Computed values

trigonal GaIn3Se3S (space group P3m1), (0001) biaxial strain, ε = +0.8%; HSE06@PBE; theoretical lowest direct bandgap 0.874 eV